When Sc₄Pt₄Bi₃Sb (#215) is calculated with BEEF-vdW, the energy relative to the composition-weighted average of ScPtSb and ScPtBi in their F-43m forms is 1.734 meV per atom.